Task: estimate the RPBE result for a (11-20)-oriented surface of trigonal CoCuGa3 (space group P-3m1, trigonal).
Answer: adsorption energy of H by RPBE -0.20 eV

Task: estimate the RPBE result for the (001) surface of UCoSb2 (space group P4/nmm).
Answer: adsorption energy of H by RPBE 0.41 eV, adsorption energy of CO by RPBE -0.81 eV and adsorption energy of H less that of CO by RPBE 1.22 eV

Task: estimate the RPBE result for a (10-14)-oriented surface of rhombohedral C2NbTi (space group R-3m, rhombohedral).
Answer: adsorption energy of H by RPBE 0.11 eV, adsorption energy of OH by RPBE 0.06 eV and adsorption energy of H less that of OH by RPBE 0.05 eV

Task: estimate the RPBE result for a (01-11)-oriented surface of trigonal Al2ErSi2 (space group P-3m1, trigonal).
Answer: adsorption energy of H by RPBE -0.43 eV, adsorption energy of N by RPBE -0.35 eV and adsorption energy of H less that of N by RPBE -0.08 eV